Computed values

An O atom (bonded to 2 In, 1 Ga and 1 Zn; 3.91 Å from the defect) at an O vacancy (charge +2; the missing O was bonded to 1 In and 2 Ga; nearest metals Ga at 1.9 Å, In at 2.0 Å, Ga at 2.2 Å, In at 2.9 Å and Ga at 3.6 Å) in amorphous In-Ga-Zn-O (In:Ga:Zn = 2:3:1) was studied in HSE06 on r2SCAN geometries (remark: such values missed their lab check; a learned potential made the glass; includes a lasting rearrangement of the glass), where its ¹⁷O quadrupole coupling constant (C_Q) equals 3.22 MHz. Within LAK on r2SCAN geometries, an O atom (bonded to 2 Ga and 1 Zn; 3.20 Å from the defect) at interstitial H (charge +1; as a hydroxyl; nearest metals Zn at 2.3 Å, Ga at 2.4 Å, Ga at 2.9 Å, Zn at 3.0 Å and Ga at 3.1 Å) in a-GaZnO (Ga:Zn = 2:1) (remark: such values missed their lab check; a learned potential made the glass; includes a lasting rearrangement of the glass) is found to have a ¹⁷O quadrupole coupling constant (C_Q) of 4.90 MHz. An O atom (bonded to 2 In and 2 Zn; 2.54 Å from the defect) at an O vacancy with one H 3.4 Å away (charge -1; as H on metal; the missing O was bonded to 3 In and 1 Zn; the metals nearest to the vacant site are In at 1.7 Å, In at 2.0 Å, In at 2.4 Å, In at 2.5 Å and Zn at 3.7 Å) in a-InZnO (In:Zn = 5:1) was studied in r2SCAN (remark: such values missed their lab check; a learned potential made the glass; the structure isn't a minimum in HSE06; it may ionize in a larger cell; metals trap two of the electrons, and in HSE06 such forms are almost never as stable as charge +1), where its ¹⁷O quadrupole coupling constant (C_Q) equals -1.81 MHz and its asymmetry parameter η of the electric field gradient tensor equals 0.75. An O atom (bonded to 1 In, 1 Ga and 2 Zn at 1.87 to 2.18 Å) in InGaZnO4 quenched into the amorphous state at 3 K ps⁻¹ (pristine structure from quench run 6) was studied in r2SCAN with semicore states (remark: such values missed their lab check; a learned potential made the glass), where its ¹⁷O quadrupole coupling constant (C_Q) equals -2.22 MHz. An O atom (bonded to 3 Ga; 2.76 Å from the defect) at an O vacancy holding one H (charge +1; as H on metal; the missing O was bonded to 4 Ga; nearest metals Ga at 1.9 Å, Ga at 2.1 Å, Ga at 2.5 Å, Ga at 2.7 Å and Ga at 3.0 Å) in amorphous In-Ga oxide (In:Ga = 1:5) was studied in LAK on r2SCAN geometries (remark: such values missed their lab check; a learned potential made the glass; the structure isn't a minimum in HSE06; includes a lasting rearrangement of the glass), where its ¹⁷O quadrupole coupling constant (C_Q) equals 6.50 MHz. Within LAK on r2SCAN geometries, an O atom (bonded to 2 In and 2 Ga; to 3 In and 2 Ga without the defect; 2.85 Å from the defect) at interstitial H (charge -1; as a hydroxyl; nearest metals Ga at 2.6 Å, In at 2.7 Å, In at 2.7 Å, In at 2.8 Å and Ga at 3.0 Å) in a-InGaO (In:Ga = 2:1) (remark: such values missed their lab check; a learned potential made the glass; it may ionize in a larger cell; metals trap two of the electrons, and in HSE06 such forms are almost never as stable as charge +1) is found to have a ¹⁷O quadrupole coupling constant (C_Q) of -3.02 MHz. An O atom (bonded to 2 In and 1 Zn; to 3 In and 1 Zn without the defect; 1.89 Å from the defect) at an O vacancy (charge +2; the missing O was bonded to 2 In and 1 Zn; nearest metals In at 2.1 Å, Zn at 2.4 Å, In at 3.0 Å, Zn at 3.0 Å and In at 3.2 Å) in a-InZnO (In:Zn = 2:1) was studied in LAK on r2SCAN geometries (remark: such values missed their lab check; a learned potential made the glass; includes a lasting rearrangement of the glass), where its ¹⁷O quadrupole coupling constant (C_Q) equals 3.02 MHz. Within r2SCAN with semicore states, an O atom (bonded to 2 In and 2 Zn at 1.97 to 2.31 Å) in amorphous In-Ga-Zn oxide (In:Ga:Zn = 5:1:6) (defect-free, quenched sample 5) (remark: such values missed their lab check; a learned potential made the glass) is found to have a ¹⁷O quadrupole coupling constant (C_Q) of -2.50 MHz. Within r2SCAN, an O atom (bonded to 3 Ga; 3.40 Å from the defect) at interstitial H (charge +1; as a hydroxyl; nearest metals Ga at 2.4 Å, Ga at 2.7 Å, In at 2.8 Å, In at 2.8 Å and In at 2.8 Å) in amorphous In-Ga oxide (In:Ga = 1:1) (remark: such values missed their lab check; a learned potential made the glass) is found to have a ¹⁷O quadrupole coupling constant (C_Q) of 6.03 MHz and an asymmetry parameter η of the electric field gradient tensor of 0.15. An O atom (bonded to 1 In and 2 Ga; 3.03 Å from the defect) at an O vacancy (charge +2; the missing O was bonded to 3 Ga; nearest metals Ga at 1.6 Å, Ga at 2.3 Å, Ga at 3.0 Å, Ga at 3.2 Å and Ga at 3.3 Å) in amorphous In-Ga-Zn-O (In:Ga:Zn = 1:4:1) was studied in r2SCAN (remark: such values missed their lab check; a learned potential made the glass; includes a lasting rearrangement of the glass), where its ¹⁷O quadrupole coupling constant (C_Q) equals 4.56 MHz and its asymmetry parameter η of the electric field gradient tensor equals 0.82. Within LAK on r2SCAN geometries, an O atom (bonded to 3 Ga; 3.17 Å from the defect) (the lower in coupling of 2 such) at an O vacancy (charge +2; the missing O was bonded to 3 Ga; nearest metals Ga at 1.9 Å, Ga at 2.8 Å, Ga at 2.9 Å, Ga at 3.1 Å and Ga at 3.6 Å) in a-GaZnO (Ga:Zn = 5:1) (remark: such values missed their lab check; a learned potential made the glass; includes a lasting rearrangement of the glass) is found to have a ¹⁷O quadrupole coupling constant (C_Q) of 4.24 MHz. Within HSE06 on r2SCAN geometries, an O atom (bonded to 2 In, 1 Ga and 1 Zn; 3.69 Å from the defect) at interstitial H (charge +1; as a hydroxyl; nearest metals Zn at 2.3 Å, Ga at 2.4 Å, In at 2.6 Å, Ga at 3.0 Å and In at 3.0 Å) in amorphous In-Ga-Zn oxide (In:Ga:Zn = 3:2:1) (remark: such values missed their lab check; a learned potential made the glass) is found to have a ¹⁷O quadrupole coupling constant (C_Q) of -2.63 MHz.